| Compound | Symmetry | Functional | Formation energy [eV/atom] |
|---|---|---|---|
| NiAu2Sn4 | #12 | MACE-MPA-0 (machine-learned potential) | -0.18 |